DFT results

According to hybrid DFT (HSE06), the V(Si)-V(N) complex in sinoite (Si2N2O) (remark: v_N–v_Si(-2) can rearrange into a lower defect; v_N–v_Si(-3) can rearrange into a lower defect; v_N–v_Si(-3) may not be converged; v_N–v_Si can rearrange into a lower defect) has a charge-state transition level (2−/3−) referenced to the VBM of 3.57 eV and a charge-state transition level (2−/3−) under the CBM of 3.04 eV.

According to DFT (r2SCAN), a (001)-oriented wolframite-type ZnMoO4 surface (O termination above O and ZnMo) has a mean in-plane tensile surface stress of -0.3 N/m.

At the DFT (r2SCAN) level, a (010)-oriented Ni3Sn(PO4)4 surface (space group Pm) (2 O termination above Ni2P2O4, from the bulk band edges) shows an electron affinity (EA) of 7.72 eV.

According to hybrid DFT (HSE06), a (001)-oriented RbC2N7O6 surface (space group P-1) (O termination above N, from the bulk band edges) has an electron affinity (EA) of 4.52 eV.

At the DFT (r2SCAN) level, a (100)-oriented inverse spinel MgGa2O4 surface (space group P4_122) (a half layer of Ga2O4 termination above MgGa3O4) shows an out-of-plane displacement of outer gallium atoms (positive away from the slab centre) of -0.22 Å.

At the hybrid DFT (HSE06) level, a (20-1)-oriented TeSe2 surface (space group C2) (a half layer of Te termination above Se, from the bulk band edges) shows an IP of 5.11 eV.

At the DFT (r2SCAN) level, a (10-10)-oriented Ni3Sn-type LaAl3 surface (La termination above Al) shows a mean in-plane tensile surface stress of 0.3 N/m.

According to hybrid DFT (HSE06), the N(O)-Ga(Zr) complex in m-ZrO2 (remark: the host may rearrange around N_O(+3)) has a pair binding energy for (Ga(Zr)-N(O))^{2+} formed from Ga(Zr)^{-} + N(O)^{3+} (positive means attraction) of 2.78 eV.

According to r2SCAN with HSE06 band edges, the Al(Ti) defect in Mg6TiO8 (space group Fm-3m) (remark: further charges may be stable) has an E_ZPL (electron capture, initial charge 0) of 3.96 eV, a lattice reorganization energy λ (e⁻ capture, initial q = 0) of 1.47 eV, an average phonon energy ⟨ħω⟩ for electron trapping at a defect of charge 0 of 63 meV, a lower-bound estimate of the Huang–Rhys parameter S for electron trapping in charge state 0 of 23.1, a classical barrier for nonradiative electron capture in the 0 charge state of 1.06 eV and a luminescence band maximum for radiative capture of an electron by the defect with charge 0 of 2.50 eV.

According to r2SCAN on a learned potential's paths, Rh diffusing interstitially in YRhZn (space group Cmcm) (path: the easiest) has an activation barrier for hopping of 0.77 eV.

According to r2SCAN+rVV10, Sr2NiPt (space group R3m) has a magnitude of the Ni spin magnetic moment with spin-orbit coupling of 0.28 Bohr magnetons.

According to r2SCAN with HSE06 band edges, the V(O) defect in β-SnB4O7 (4b lattice site, (x, y, z) = (0.14, 0.73, 0.77), growth limit where this defect forms most easily) (remark: further charges may be stable) has a defect formation energy with EF halfway between the VBM and CBM of 3.08 eV.

At the r2SCAN+U level, the (110) surface of Na2UO2(BO3) (space group Cmcm) (ending in O over O) shows an out-of-plane displacement of outer oxygen atoms (positive away from the slab centre) of -0.25 Å.

According to hybrid DFT (HSE06), the O(S)-C(S) complex in molybdenite (MoS2) (space group P6_3/mmc) (remark: C_S–O_S(0) has its parts in two layers) has a pair binding energy for (C(S)-O(S))^{0} formed from C(S)^{0} + O(S)^{0} (positive means attraction) of 0.00 eV.

At the hybrid DFT (HSE06) level, the F(Te) defect in AgInTeSe (space group Cc) shows a charge-state transition level (+/0) referenced to the VBM of 0.91 eV and a charge-state transition level (+/0) under the CBM of 0.01 eV.

According to DFT (r2SCAN), a (110)-oriented Hf4NbC4 surface (space group I4/m) (HfC termination above C) has an electron work function of 3.47 eV.